{"formula": "trigonal ReSiB3As4", "sg": "P3m1", "xc": "DFT (r2SCAN)", "modulus of rigidity (G) [GPa]": 110, "Young's modulus [GPa]": 262}
{"formula": "MgCd4Te5", "sg": "I-4m2", "xc": "Boltzmann equation in r²SCAN+rVV10", "off-diagonal fraction κ_OD/κ_L at 300 K (BTE, r2SCAN) [%]": 2.66, "highest-to-lowest directional ratio of lattice thermal conductivity κ_l at 300 K obtained by solving the BTE with r2SCAN force constants": 1.25, "r2SCAN BTE phonon thermal conductivity κ_ph in the direction of poorest heat conduction at 300 K [W/mK]": 3.02, "mean fractional phonon linewidth at T = 300 K from r²SCAN Boltzmann transport calculations [%]": 2.18, "isotropic average of the lattice thermal conductivity tensor at 300 K (Boltzmann transport, r2SCAN meta-GGA) [W/mK]": 3.52}
{"formula": "tetragonal PdPb3Bi2", "sg": "P4/nmm", "xc": "isotropic Eliashberg theory in PBEsol", "superconducting critical temperature T_c from the isotropic Eliashberg equations [K]": 3.8}
{"formula": "Zn2SnGeN4", "sg": "Pmn21", "xc": "r²SCANh", "V/N [A^3/atom]": 12.2}
{"formula": "cubic K3In3Ge12Si8", "sg": "Pm-3n", "xc": "DFT (r2SCAN)", "V/N [A^3/atom]": 23.9}
{"formula": "SiAs3", "sg": "R-3m", "xc": "DFT (r2SCAN)", "bulk modulus [GPa]": 23}
{"formula": "tetragonal Ca3Cd", "sg": "P42/n", "xc": "DFT (PBEsol)", "bulk modulus [GPa]": 25}
{"formula": "Ta4Nb2C5", "sg": "C2/m", "xc": "DFT (r2SCAN)", "crystal density [g cm⁻³]": 12.15, "decomposition energy (negative if stable) [meV atom⁻¹]": 5, "E_coh per atom [eV atom⁻¹]": 8.23, "N(E_F) [per eV per atom]": 0.33}
{"formula": "orthorhombic CuPt3O4", "sg": "Pmna", "case": "temperature: 300", "xc": "r²SCAN+rVV10", "4ph scattering rate Γ_4ph normalised by the total rate for heat-carrying modes at 300 K (BTE with r2SCAN force constants) [%]": 10.3, "phonon mean-free-path at a normalised accumulated thermal conductivity of 0.5 at 300 K (Peierls–Boltzmann equation, r²SCAN) [nm]": 207.4}
{"formula": "rhombohedral Ca2TeBrCl", "sg": "R3m", "xc": "HSE06+D3", "net magnetization [Bohr magnetons per atom]": 0.00}
{"formula": "AgPa3N4Se2", "sg": "R3m", "xc": "DFT (r2SCAN)", "modulus of rigidity (G) [GPa]": 20, "Young's modulus [GPa]": 57}
{"formula": "ZnGe3As2", "sg": "I-4m2", "case": "(001) surface", "xc": "DFT (r2SCAN)", "γ_surf [J/m²]": 0.65}